First-principles data

Task: estimate the GGA-PBEsol result for Rh2CuAl4 in P4/mmm.
Answer: E_form -0.65 eV per atom